Computed values

With HISS, we obtain for the (11-20) surface of MgBeZn2Te4 in P3m1 (4.2 Å film) a calculated E<sub>g</sub> of 4.04 eV.
With r²SCAN+D3(BJ), we obtain for AlPd<sub>4</sub>YMg<sub>2</sub> (11-20) in #166 (4.5 Å thick film) a calculated E<sub>g</sub> of 0.00 eV.